Simulation summary

Compound; Space group; Case; Functional; Remark; Result
CuAu-I ordered InGaAs2; -; In vacancy (VIn), ordered alloy, lowest-energy configuration for each charge state; hybrid DFT (HSE06); not checked against measurements; "change in charged-state formation energy at EF = VBM, q = -2, hydrostatic ΔV/V = -1.5% -170 meV; change in charged-state formation energy at EF = VBM, q = -2, hydrostatic ΔV/V = +1.5% 147 meV; ΔE_form (-2% biaxial strain, (001) plane, q = -2, EF at VBM) -557 meV; strain-induced shift in formation energy for the lowest-energy defect orientation, uniaxial stress along tetragonal [100], -1% strain, q = -2, EF = E_VBM -248 meV; strain-induced shift in formation energy for the lowest-energy defect orientation, uniaxial stress along tetragonal [100], +1% strain, q = -2, EF = E_VBM 4 meV"
cubic Sc2O3; #206; substitutional F on the O site (FO), most stable configuration of each charge state; hybrid DFT (HSE06); "the supercell may bias an open shell's anisotropy; not checked against measurements"; "change in defect formation energy at -1.5% volumetric strain under hydrostatic deformation, charge state 0 64 meV; change in defect formation energy at +1.5% volumetric strain under hydrostatic deformation, charge state 0 -66 meV; strain-induced change in formation energy of the defect in charge state 0, most favourable orientation, (001) biaxial strain of -2% 82 meV; strain-induced change in formation energy of the defect in charge state 0, most favourable orientation, (001) biaxial strain of +2% -124 meV; ΔE_form (-1% strain, uniaxial stress ∥ [110], q = 0, most stable orientation) 6 meV; ΔE_form (+1% strain, uniaxial stress ∥ [110], q = 0, most stable orientation) -28 meV"
AlN; -; O–Li defect pair (ON–LiAl), most stable configuration of each charge state; hybrid DFT (HSE06); not checked against measurements; "change in charged-state formation energy at EF = VBM, q = -1, hydrostatic ΔV/V = -1.5% 24 meV; change in charged-state formation energy at EF = VBM, q = -1, hydrostatic ΔV/V = +1.5% -33 meV; ΔE_form (-2% biaxial strain, (001) plane, q = -1, EF at VBM) 248 meV; ΔE_form (+2% biaxial strain, (001) plane, q = -1, EF at VBM) -338 meV; change in defect formation energy at -1% strain under uniaxial stress along [100] for charge state -1, most favorable orientation, Fermi level at the VBM 43 meV; change in defect formation energy at +1% strain under uniaxial stress along [100] for charge state -1, most favorable orientation, Fermi level at the VBM -64 meV"
wurtzite GaN; P63mc; Cd on Ga's site, in its lowest form at each charge; hybrid DFT (HSE06); not checked against measurements; "change in charged-state formation energy at EF = VBM, q = -1, hydrostatic ΔV/V = -1.5% 164 meV; change in charged-state formation energy at EF = VBM, q = -1, hydrostatic ΔV/V = +1.5% -160 meV; ΔE_form (-2% biaxial strain, (001) plane, q = -1, EF at VBM) 261 meV; ΔE_form (+2% biaxial strain, (001) plane, q = -1, EF at VBM) -418 meV; change in defect formation energy at -1% strain under uniaxial stress along [100] for charge state -1, most favorable orientation, Fermi level at the VBM 7 meV; change in defect formation energy at +1% strain under uniaxial stress along [100] for charge state -1, most favorable orientation, Fermi level at the VBM -84 meV"
θ-Al2O3; #12; vacancy–vacancy defect pair (VO–VAl), most stable configuration of each charge state; hybrid DFT (HSE06); "the supercell may bias an open shell's anisotropy; not checked against measurements"; "change in charged-state formation energy at EF = VBM, q = +1, hydrostatic ΔV/V = -1.5% -24 meV; change in charged-state formation energy at EF = VBM, q = +1, hydrostatic ΔV/V = +1.5% 8 meV; ΔE_form (-2% biaxial strain, (001) plane, q = +1, EF at VBM) -180 meV; ΔE_form (+2% biaxial strain, (001) plane, q = +1, EF at VBM) 104 meV; change in defect formation energy at -1% strain under uniaxial stress along [100], charge state +1, Fermi level at the VBM -2 meV; change in defect formation energy at +1% strain under uniaxial stress along [100], charge state +1, Fermi level at the VBM 4 meV"
InGaZnO4; P2/m; Sn on Ga's site next to interstitial O, with its cations ordered, in its lowest form at each charge; hybrid DFT (HSE06); not checked against measurements; "change in charged-state formation energy at EF = VBM, q = -1, hydrostatic ΔV/V = -1.5% 285 meV; change in charged-state formation energy at EF = VBM, q = -1, hydrostatic ΔV/V = +1.5% -289 meV; ΔE_form (-2% biaxial strain, (001) plane, q = -1, EF at VBM) 574 meV; ΔE_form (+2% biaxial strain, (001) plane, q = -1, EF at VBM) -557 meV; change in defect formation energy at -1% strain under uniaxial stress along [100], charge state -1, Fermi level at the VBM 83 meV; change in defect formation energy at +1% strain under uniaxial stress along [100], charge state -1, Fermi level at the VBM -83 meV"
cubic Y2O3; -; H interstitial (H_i), most stable configuration of each charge state; hybrid DFT (HSE06); not checked against measurements; "change in charged-state formation energy at EF = VBM, q = -1, hydrostatic ΔV/V = -1.5% 51 meV; change in charged-state formation energy at EF = VBM, q = -1, hydrostatic ΔV/V = +1.5% -50 meV; formation energy relative to the unstrained crystal at -2% biaxial strain in the (001) plane, most stable orientation, defect charge -1, Fermi energy at the valence band edge 56 meV; formation energy relative to the unstrained crystal at +2% biaxial strain in the (001) plane, most stable orientation, defect charge -1, Fermi energy at the valence band edge -104 meV; change in defect formation energy at -1% strain under uniaxial stress along [110] for charge state -1, most favorable orientation, Fermi level at the VBM 2 meV; change in defect formation energy at +1% strain under uniaxial stress along [110] for charge state -1, most favorable orientation, Fermi level at the VBM -28 meV"
rock-salt ZrN; -; substitutional C on the N site (CN); DFT (PBEsol); not checked against measurements; "change in defect formation energy at -1.5% volumetric strain under hydrostatic deformation 50 meV; change in defect formation energy at +1.5% volumetric strain under hydrostatic deformation -48 meV; strain-induced change in formation energy, (001) biaxial strain of -2% 112 meV; strain-induced change in formation energy, (001) biaxial strain of +2% -102 meV; ΔEf at -1% strain under uniaxial stress along [100] 22 meV; ΔEf at +1% strain under uniaxial stress along [100] -22 meV"
β-Si3N4; P63/m; interstitial N, in its lowest form at each charge; hybrid DFT (HSE06); not checked against measurements; "change in charged-state formation energy at EF = VBM, q = -1, hydrostatic ΔV/V = -1.5% 176 meV; change in charged-state formation energy at EF = VBM, q = -1, hydrostatic ΔV/V = +1.5% -181 meV; change in defect formation energy at -1% strain under uniaxial stress along [100] for charge state -1, most favorable orientation, Fermi level at the VBM -60 meV; change in defect formation energy at +1% strain under uniaxial stress along [100] for charge state -1, most favorable orientation, Fermi level at the VBM -201 meV"
L12 Al3Sc; -; substitutional Hf on the Al site (HfAl); DFT (PBEsol); not checked against measurements; "change in defect formation energy at -1.5% volumetric strain under hydrostatic deformation 99 meV; change in defect formation energy at +1.5% volumetric strain under hydrostatic deformation -96 meV; formation energy relative to the unstrained crystal at -2% biaxial strain in the (001) plane, most stable orientation 136 meV; formation energy relative to the unstrained crystal at +2% biaxial strain in the (001) plane, most stable orientation -243 meV; strain-induced shift in formation energy for the lowest-energy defect orientation, uniaxial stress along [100], -1% strain 27 meV; strain-induced shift in formation energy for the lowest-energy defect orientation, uniaxial stress along [100], +1% strain -66 meV"
W; -; vanadium substitutional; DFT (PBEsol); this method missed its lab check; "change in defect formation energy at -1.5% volumetric strain under hydrostatic deformation -82 meV; change in defect formation energy at +1.5% volumetric strain under hydrostatic deformation 76 meV; strain-induced change in formation energy, (110) biaxial strain of -2% -148 meV; strain-induced change in formation energy, (110) biaxial strain of +2% 99 meV; ΔEf at -1% strain under uniaxial stress along [100] -25 meV; ΔEf at +1% strain under uniaxial stress along [100] 23 meV"
monoclinic Ga2O3; -; H–Mg defect pair (H_i–Mg_Ga), most stable configuration of each charge state; hybrid DFT (HSE06); not checked against measurements; "change in defect formation energy at -1.5% volumetric strain under hydrostatic deformation, charge state 0 73 meV; change in defect formation energy at +1.5% volumetric strain under hydrostatic deformation, charge state 0 -75 meV; ΔE_form (-2% biaxial strain, (001) plane, q = 0) 187 meV; ΔE_form (+2% biaxial strain, (001) plane, q = 0) -181 meV; ΔE^f (q = 0, σ ∥ [100], ε = -1%) 44 meV; ΔE^f (q = 0, σ ∥ [100], ε = +1%) -42 meV"